With PET-OMat, we obtain for orthorhombic FeCo₂N₃ [Imm2] (temperature: 1000) a CTE anisotropy Δα (max − min over a, b and c) between 300 K and 1000 K, from MD using a universal MLIP of 8.6 ppm/°C. Calculations on tetragonal Ti₁₅PtO₃₂ [P-4m2] with r2SCAN yield a cell volume per atom of 11.5 Å3/atom. Calculations on monoclinic Mo₇Si₁₆AsO₄₈ [P2] with r²SCAN+U (remark: the magnetic order is undecided) yield a net magnetization of 0.04 Bohr magnetons per atom. With PBEsol, we obtain for the hexagonal GaNi₂Mg₃La₃(10-11) surface [P-62m] (no spin) a work function of 3.22 eV. Calculations on orthorhombic ScO₄I [Pnma] with r²SCAN+D4 yield an E_form of -1.78 eV/atom. Calculations on tetragonal Cu₄YP₂ [P4₂/mnm] with r2SCAN yield a cell volume per atom of 14.0 Å3/atom. With r²SCAN+rVV10, we obtain for orthorhombic SrNaKTeI₂ [Ibam] an energy of the next band above the CBM at the same k-point, relative to the CBM of 0.17 eV, a closest approach in energy of the top valence band to the next lower band around the VBM of 0.08 eV, a hole effective mass in the lightest direction of 0.38 mₑ, a depth of the highest opposite-spin valence state below the valence band maximum of 0.00 eV and a separation ΔE between the top valence band and the next lower band at the hole band edge of 0.15 eV. Calculations on hexagonal Ca₂₃HgSb₈B₈O₂₄ [P-6m2] with r²SCANh yield a calculated energy gap including spin-orbit interaction of 1.62 eV, a crystal density of 3.66 g/cm3 and an E_hull (compound itself excluded from the hull) of 36 meV per atom. Calculations on rhombohedral RhPt₇O₁₅F [R3] with B3LYP yield an E_form of -0.55 eV/atom. With PBE0, we obtain for orthorhombic GaNbGe [Cmcm] an E_form of -0.43 eV/atom. With r2SCAN, we obtain for hexagonal AlTe [P6₃/mmc] an E_form of -0.47 eV/atom. Calculations on tetragonal Ta₄N₅ [I4/m] (compare: mixture) with LDA yield a V0 (LDA) of 10.81 Å3/atom and an E_form calculated within the LDA of -1.475 eV/atom. With r2SCAN, we obtain for monoclinic VBiO₄ [P2₁/m] a modulus of elasticity in shear of 27 GPa and a Young modulus of 65 GPa. Calculations on orthorhombic Au₃Co₂Nb₃ [Pmma] with r2SCAN yield a crystal density of 12.89 g/cm3, an E_hull (compound itself excluded from the hull) of 109 meV per atom, a cohesive energy Ec of 4.91 eV/atom and a N(EF) of 0.55 per eV per atom. Calculations on monoclinic In₂Sc₃KSe₆ [C2/m] with r²SCAN+rVV10 yield an E_form of -1.54 eV/atom. Calculations on cubic TaTl₃Se₄ [I-43m] with HSE06 yield a calculated bandgap of 2.79 eV. Calculations on monoclinic YLuCs₂Si₂S₈ [P2₁] with r2SCAN yield an E_form of -1.65 eV/atom. With r²SCAN+rVV10, we obtain for GaGe2Sb [I-42d] a crystal density of 5.44 g/cm3, an E_hull (compound itself excluded from the hull) of 111 meV per atom and a cohesive energy Ec of 3.48 eV/atom. Calculations on orthorhombic SnAl₂Au₂NiHf₃ [Imm2] with PBEsol yield a cell volume per atom of 19.6 Å3/atom. Calculations on rhombohedral Ni₄Cu₃NdO₁₂ [R-3] with r2SCAN yield a bulk modulus of 212 GPa. Calculations on triclinic Nb₂Li₆O₇ [P-1] with r2SCAN yield a crystal density of 3.83 g/cm3, an E_hull (compound itself excluded from the hull) of 66 meV per atom and a cohesive energy Ec of 5.25 eV/atom. Calculations on triclinic TcAuCu₇Tl₂₃Br₄₈ [P-1] with r²SCAN+U+rVV10 yield a modulus of elasticity in shear of 8 GPa and a Young modulus of 21 GPa. Calculations on HgZn3Te4 [P3m1] with r²SCAN+rVV10 yield an E_form of -0.42 eV/atom. Calculations on monoclinic SbTe₂ [C2/m] with r²SCAN+D4 yield an E_form of -0.07 eV/atom.